Simulation summary

GGA-PBE predicts that Co2NiPtSi8 (space group P2/m) has a crystallographic density D$_x$ of 5.988 g/cm³, an average nearest-neighbor distance of 2.327 angstrom, a lattice parameter along the a axis of 6.724 angstrom, a unit cell dimension b of 3.855 angstrom, a unit-cell parameter c of 6.772 angstrom and an angle β between the conventional lattice vectors a and c of 109.6 deg.
r²SCAN predicts that monteponite (CdO) has a lattice parameter along the a axis of 4.724 angstrom, a crystallographic density D$_x$ of 8.091 g/cm³, an average nearest-neighbor distance of 2.362 angstrom and a minimum interatomic distance of 2.362 angstrom. As measured, it has a = 4.698 Å (cubic) and a density of 8.2 g/cm³ (rock-salt).
r²SCAN+rVV10 predicts that the (100) surface plane of monoclinic PtNiAl$_2$ (space group No. 4) (14.2 Å thick film) (remark: doubtful: it includes the strain energy of another functional's geometry) has a γ$_{surf}$ of 1.96 J m⁻².
DFT-LDA predicts that a Bi atom occupying a Si lattice site (Bi$_\text{Si}$) (site 4 of 5) in trigonal Ge$_7$Si$_5$ (space group No. 156) (on 1 of 15 sublattice sites) has a theoretical gap between the highest occupied and lowest unoccupied levels of 0.000 eV.